hexagonal ordered NiAs0.5Sb0.5 in P-6m2 was studied in PBE+D2, where its average volume per atom equals 15.6 Å³/atom.